Calculated properties

Q: What does HLE16 give for MgZn4Te4Se (space group I-4)?
A: The electron effective mass m* is 0.19 m₀.

Task: estimate the MACE-MPA-0+D3(BJ) (machine-learned potential) result for rhombohedral In3Ga5P2As6 (space group R3m, no. 160).
Answer: bulk modulus 66 GPa

Q: What does PET-OMAD-S (machine-learned potential) give for orthorhombic ScSn (space group Cmcm, no. 63)?
A: The min. optical phonon freq. at Γ (imag. as negative) is 72.90 cm-1.

Q: What does PET-OMat-S (machine-learned potential) give for rhombohedral Pd3Ag (space group R-3m, no. 166)?
A: The average volume per atom is 16 Å3/atom.